DFT results

According to DFT-r2SCAN, an O atom (bonded to 4 In; 3.19 Å from the defect) at an O vacancy (charge +2; the missing O was bonded to 2 In and 1 Ga; nearest metals Ga at 2.0 Å, In at 2.3 Å, In at 2.5 Å, Ga at 2.7 Å and In at 3.0 Å) in indium gallium oxide (amorphous, 2 In per 1 Ga) (remark: not checked against measurements; a learned potential made the glass; without the cell's charged background, about 0.2 eV higher per unit of positive charge; with the core hole its sign may differ) has an O 1s BE shift (initial state only) vs. mean O BE of the defect-free film of 0.12 eV and an initial-state O 1s core-level binding energy shift relative to the same atom in the defect-free structure of -0.07 eV.

According to DFT-r2SCAN, an O atom (bonded to 3 Ga; 2.86 Å from the defect) at an O vacancy (charge 0; the missing O was bonded to 3 Ga; nearest metals Ga at 1.6 Å, Ga at 1.7 Å, Ga at 1.8 Å, Ga at 3.2 Å and Ga at 3.4 Å) in Ga$_2$O$_3$ with an amorphous structure (remark: not checked against measurements; a learned potential made the glass; with the core hole its sign may differ) has an O 1s BE shift (initial state only) vs. mean O BE of the defect-free film of -0.49 eV and an initial-state O 1s core-level binding energy shift relative to the same atom in the defect-free structure of 0.05 eV.

According to DFT-r2SCAN, an O atom (bonded to 4 In; 3.55 Å from the defect) at an O vacancy with one H 4.2 Å away (charge -1; as H on metal; the missing O was bonded to 2 In and 1 Zn; the metals nearest to the vacant site are In at 1.6 Å, In at 1.8 Å, Zn at 2.2 Å, Zn at 2.6 Å and In at 3.4 Å) in a-InGaZnO$_4$ at a low density of 5.24 g/cm³ (remark: not checked against measurements; a learned potential made the glass; metals trap two of the electrons, and in HSE06 such forms are almost never as stable as charge +1; without the cell's charged background, about 0.2 eV higher per unit of positive charge; with the core hole its sign may differ) has an O 1s BE shift (initial state only) vs. mean O BE of the defect-free film of 0.32 eV and an initial-state O 1s core-level binding energy shift relative to the same atom in the defect-free structure of 0.08 eV.

According to DFT-r2SCAN, an O atom (bonded to 4 In; 2.97 Å from the defect) at interstitial H (charge -1; as H on metal; nearest metals In at 1.8 Å, In at 1.9 Å, Zn at 2.6 Å, In at 3.2 Å and Zn at 3.5 Å) in indium zinc oxide (amorphous, 2 In per 1 Zn) (remark: not checked against measurements; a learned potential made the glass; usually not the lowest form at this charge; without the cell's charged background, about 0.2 eV higher per unit of positive charge; with the core hole its sign may differ) has an O 1s BE shift (initial state only) vs. mean O BE of the defect-free film of -0.11 eV and an initial-state O 1s core-level binding energy shift relative to the same atom in the defect-free structure of -0.06 eV.

At the DFT-r2SCAN level, an O atom (bonded to 1 In and 2 Ga; 3.23 Å from the defect) at an O vacancy (charge +2; the missing O was bonded to 2 Ga and 1 Zn; nearest metals Ga at 2.2 Å, Zn at 2.5 Å, Ga at 2.9 Å, Ga at 3.0 Å and Ga at 3.2 Å) in amorphous In-Ga-Zn-O (In:Ga:Zn = 1:4:1) (remark: not checked against measurements; a learned potential made the glass; includes a lasting rearrangement of the glass; without the cell's charged background, about 0.2 eV higher per unit of positive charge; with the core hole its sign may differ) shows an O 1s BE shift (initial state only) vs. mean O BE of the defect-free film of -0.56 eV and an initial-state O 1s core-level binding energy shift relative to the same atom in the defect-free structure of -0.28 eV.

According to DFT-r2SCAN, an O atom (bonded to 2 In, 1 Ga and 1 Zn; to 3 In and 1 Zn without the defect; 2.48 Å from the defect) at interstitial H (charge -1; as a hydroxyl; nearest metals Zn at 2.5 Å, In at 2.7 Å, Zn at 2.7 Å, Zn at 2.8 Å and In at 3.1 Å) in amorphous In-Ga-Zn-O (In:Ga:Zn = 2:1:3) (remark: not checked against measurements; a learned potential made the glass; metals trap two of the electrons, and in HSE06 such forms are almost never as stable as charge +1; includes a lasting rearrangement of the glass; without the cell's charged background, about 0.2 eV higher per unit of positive charge; with the core hole its sign may differ) has an O 1s BE shift (initial state only) vs. mean O BE of the defect-free film of -0.83 eV and an initial-state O 1s core-level binding energy shift relative to the same atom in the defect-free structure of -0.67 eV.

At the DFT-r2SCAN level, an O atom (bonded to 3 In and 1 Zn; 3.41 Å from the defect) at interstitial H (charge -1; as a hydroxyl; nearest metals Zn at 2.2 Å, In at 2.3 Å, In at 2.6 Å, In at 2.8 Å and In at 3.4 Å) in indium zinc oxide (amorphous, 5 In per 1 Zn) (remark: not checked against measurements; a learned potential made the glass; it may ionize in a larger cell; metals trap two of the electrons, and in HSE06 such forms are almost never as stable as charge +1; without the cell's charged background, about 0.2 eV higher per unit of positive charge; with the core hole its sign may differ) shows an O 1s BE shift (initial state only) vs. mean O BE of the defect-free film of 0.33 eV and an initial-state O 1s core-level binding energy shift relative to the same atom in the defect-free structure of -0.21 eV.

At the DFT-r2SCAN level, an O atom (bonded to 1 In, 1 Ga and 1 Zn; 3.28 Å from the defect) at an O vacancy (charge 0; the missing O was bonded to 2 In, 1 Ga and 1 Zn; nearest metals Zn at 1.5 Å, Ga at 1.6 Å, In at 2.7 Å, In at 2.7 Å and Zn at 3.2 Å) in amorphous In-Ga-Zn-O (In:Ga:Zn = 2:1:2) (remark: not checked against measurements; a learned potential made the glass; with the core hole its sign may differ) shows an O 1s BE shift (initial state only) vs. mean O BE of the defect-free film of -0.06 eV and an initial-state O 1s core-level binding energy shift relative to the same atom in the defect-free structure of 0.01 eV.

According to DFT-r2SCAN, an O atom (bonded to 1 In and 2 Ga; 2.74 Å from the defect) (the higher in shift of 2 such) at interstitial H (charge -1; as H on metal; nearest metals In at 1.9 Å, In at 2.0 Å, Ga at 3.0 Å, Ga at 3.2 Å and In at 3.4 Å) in amorphous In-Ga-Zn oxide (In:Ga:Zn = 2:3:1) (remark: not checked against measurements; a learned potential made the glass; the structure isn't a minimum in HSE06; usually not the lowest form at this charge; without the cell's charged background, about 0.2 eV higher per unit of positive charge; with the core hole its sign may differ) has an O 1s BE shift (initial state only) vs. mean O BE of the defect-free film of 0.25 eV and an initial-state O 1s core-level binding energy shift relative to the same atom in the defect-free structure of 0.21 eV.

According to DFT-r2SCAN, an O atom (bonded to 3 In and 1 Zn; 3.84 Å from the defect) at interstitial H (charge -1; as a hydroxyl; nearest metals In at 2.4 Å, In at 2.7 Å, In at 2.8 Å, Ga at 2.9 Å and In at 3.4 Å) in amorphous In-Ga-Zn-O (In:Ga:Zn = 10:1:1) (remark: not checked against measurements; a learned potential made the glass; the structure isn't a minimum in HSE06; it may ionize in a larger cell; metals trap two of the electrons, and in HSE06 such forms are almost never as stable as charge +1; includes a lasting rearrangement of the glass; without the cell's charged background, about 0.2 eV higher per unit of positive charge; with the core hole its sign may differ) has an O 1s BE shift (initial state only) vs. mean O BE of the defect-free film of 0.41 eV and an initial-state O 1s core-level binding energy shift relative to the same atom in the defect-free structure of 0.20 eV.

According to DFT-r2SCAN, an O atom (bonded to 2 Ga and 2 Zn; 3.27 Å from the defect) at an O vacancy (charge 0; the missing O was bonded to 2 Ga and 1 Zn; nearest metals Zn at 1.5 Å, Ga at 1.9 Å, Ga at 2.4 Å, Zn at 3.2 Å and Zn at 3.4 Å) in gallium zinc oxide (amorphous, 1 Ga per 2 Zn) (remark: not checked against measurements; a learned potential made the glass; with the core hole its sign may differ) has an O 1s BE shift (initial state only) vs. mean O BE of the defect-free film of -0.32 eV and an initial-state O 1s core-level binding energy shift relative to the same atom in the defect-free structure of -0.23 eV.

According to DFT-r2SCAN, an O atom (bonded to 1 In and 2 Ga; 3.33 Å from the defect) at an O vacancy holding one H (charge +1; as H on metal; the missing O was bonded to 1 In and 2 Ga; nearest metals Ga at 1.9 Å, In at 2.3 Å, Ga at 2.5 Å, Ga at 2.8 Å and Ga at 3.5 Å) in indium gallium oxide (amorphous, 1 In per 2 Ga) (remark: not checked against measurements; a learned potential made the glass; without the cell's charged background, about 0.2 eV higher per unit of positive charge; with the core hole its sign may differ) has an O 1s BE shift (initial state only) vs. mean O BE of the defect-free film of -0.44 eV and an initial-state O 1s core-level binding energy shift relative to the same atom in the defect-free structure of 0.06 eV.

According to DFT-r2SCAN, an O atom (bonded to 2 In and 2 Zn; 3.53 Å from the defect) at an O vacancy with one H 3.6 Å away (charge -1; as H on metal; the missing O was bonded to 1 In and 3 Zn; the metals nearest to the vacant site are In at 2.0 Å, Zn at 2.1 Å, In at 2.4 Å, In at 2.6 Å and Zn at 3.1 Å) in indium zinc oxide (amorphous, 1 In per 1 Zn) (remark: not checked against measurements; a learned potential made the glass; it may ionize in a larger cell; metals trap two of the electrons, and in HSE06 such forms are almost never as stable as charge +1; without the cell's charged background, about 0.2 eV higher per unit of positive charge; with the core hole its sign may differ) has an O 1s BE shift (initial state only) vs. mean O BE of the defect-free film of 0.29 eV and an initial-state O 1s core-level binding energy shift relative to the same atom in the defect-free structure of -0.03 eV.

According to DFT-r2SCAN, an O atom (bonded to 2 In and 2 Zn; 3.49 Å from the defect) at interstitial H (charge -1; as H on metal; nearest metals Zn at 1.7 Å, Zn at 1.8 Å, In at 2.9 Å, Zn at 3.0 Å and Zn at 3.2 Å) in indium zinc oxide (amorphous, 1 In per 2 Zn) (remark: not checked against measurements; a learned potential made the glass; usually not the lowest form at this charge; without the cell's charged background, about 0.2 eV higher per unit of positive charge; with the core hole its sign may differ) has an O 1s BE shift (initial state only) vs. mean O BE of the defect-free film of 0.08 eV and an initial-state O 1s core-level binding energy shift relative to the same atom in the defect-free structure of -0.15 eV.

At the DFT-r2SCAN level, an O atom (bonded to 2 In and 2 Ga; 2.59 Å from the defect) at interstitial H (charge -1; as H on metal; nearest metals Ga at 1.6 Å, Ga at 2.3 Å, Ga at 2.4 Å, Ga at 2.9 Å and In at 3.2 Å) in indium gallium oxide (amorphous, 1 In per 5 Ga) (remark: not checked against measurements; a learned potential made the glass; usually not the lowest form at this charge; without the cell's charged background, about 0.2 eV higher per unit of positive charge; with the core hole its sign may differ) shows an O 1s BE shift (initial state only) vs. mean O BE of the defect-free film of -0.06 eV and an initial-state O 1s core-level binding energy shift relative to the same atom in the defect-free structure of 0.14 eV.

According to DFT-r2SCAN, an O atom (bonded to 3 Ga and 1 Zn; 3.27 Å from the defect) at an O vacancy with one H 2.0 Å away (charge -1; as H on metal; the missing O was bonded to 2 Ga and 2 Zn; the metals nearest to the vacant site are Ga at 1.5 Å, Zn at 1.6 Å, Ga at 2.0 Å, Zn at 2.7 Å and Zn at 2.8 Å) in gallium zinc oxide (amorphous, 2 Ga per 1 Zn) (remark: not checked against measurements; a learned potential made the glass; metals trap two of the electrons; without the cell's charged background, about 0.2 eV higher per unit of positive charge; with the core hole its sign may differ) has an O 1s BE shift (initial state only) vs. mean O BE of the defect-free film of 0.05 eV and an initial-state O 1s core-level binding energy shift relative to the same atom in the defect-free structure of 0.27 eV.